DFT results

| compound | case | method | remark | segregation energy from a substitutional site in bulk Al3Sc (negative if bound) [eV] |
|---|---|---|---|---|
| S at a Sc site of the [1-10] Σ3 (112) symmetric tilt grain boundary in ordered L1_2 Al3Sc | solute at the most compressed Sc site of the GB, 1 atom per 1.64 nm² | r²SCAN | not checked against measurements; the solute relaxes over 1 Å off that site | -1.21 |